Computed values

Cu5Al3 in Cmmm, on the lattice of Ag5Al3 by LDA (VWN) → density of states within about 0.2 eV of the Fermi level 0.283 states/eV per atom